Simulation summary

When Ge<sub>2</sub>Sb<sub>2</sub>Se<sub>5</sub> (P-3m1) is calculated with GLLB-SC, the calculated minimum direct band gap is 0.357 eV.
When the AlBN<sub>2</sub>(11-20) surface (P3m1) (film thickness 4.3 Å) is calculated with TPSS, the ionization energy is 4.92 eV.
We ran PBEsol on the MoNW(11-20) surface (R3m) (film thickness 5.7 Å) and found that its density of states within about 0.2 eV of the Fermi energy is 0.689 states/eV per atom.
When a Br<sub>Te</sub> center (site 1 of 3) in Mo<sub>2</sub>SeTe<sub>3</sub> (Pmm2) (1/12 substitution) is calculated with rev-vdW-DF2, the calculated occupied-unoccupied gap is 0.000 eV.
We ran r2SCAN on a Cl<sub>O</sub> center (site 1 of 2) in CaMo<sub>2</sub>O<sub>8</sub>Pb (I-4) (with 12.5% chlorine) (remark: doubtful) and found that its maximum atom-resolved spin moment is 0.407 Bohr magnetons.
We ran PBEsol on InN<sub>5</sub>Sc<sub>4</sub> (Immm) and found that its lowest zone-centre optic mode frequency (negative when imaginary) is 119.0 cm^-1.
When a 2D form of AgCl<sub>4</sub>In (C2/m) (1L) is calculated with PBE+D3(BJ), the ΔE<sub>f</sub> is -0.93 eV per atom.
When a neutral Ti vacancy in Ti2Mo2CN (I-4m2) (30-atom cell) is calculated with r2SCAN, the density of states within about 0.4 eV of the Fermi energy is 0.584 states/eV per atom.
Experimentally, CoSi2 (Fm-3m) has a work function of 4.4 eV (approximate mid-value of reported values). We ran revPBE on the fluorite-type cobalt disilicide(311) surface (Fm-3m) (film thickness 9.6 Å) and found that its E<sub>vac</sub> − E<sub>F</sub> is 4.78 eV.
We ran SevenNet-l3i5 (machine-learned potential) on a v<sub>W</sub><sup>0</sup> center in Se<sub>4</sub>VW (P-6m2) (24 atoms per supercell, pure elements as reference) (remark: doubtful: it includes the strain energy of another functional's geometry) and found that its energy of formation is 2.93 eV.
When Y2GaSc9N12 (C2/m) is calculated with PBE, the average distance from Y to its 6 nearest neighbors is 2.342 Å and the average distance from Ga to its 6 nearest neighbors is 2.276 Å.
When TaMoS4 (P-3m1) is calculated with r²SCAN+rVV10, the density of states within about 0.4 eV of the Fermi energy is 0.305 states/eV per atom.
When a (001) slab of niobium carbide (NbC) (~9 Å thick, outermost Nb replaced by Hf) is calculated with PBEsol, the density of states within about 0.2 eV of the Fermi energy is 0.274 states/eV per atom.
When a V<sub>N</sub><sup>0</sup> center in N<sub>2</sub>TaTi (P-3m1) (36 atoms per supercell, pure elements as reference) is calculated with PBE, the energy of formation is 3.26 eV.
When a neutral Pt-on-Te antisite (site 2 of 3) in Pt4Se5Te3 (P3m1) (36-atom cell) is calculated with PBE+D3(BJ), the density of states within about 0.4 eV of the Fermi energy is 0.309 states/eV per atom.
We ran LDA on a Sb<sub>S</sub> center (next to 3 Hf) in a sheet of Hf<sub>2</sub>S<sub>6</sub>Zr (1/18 substitution) and found that its calculated width of the largest electronic gap close to E<sub>F</sub> is 0.411 eV and its calculated occupied-unoccupied gap is 0.000 eV.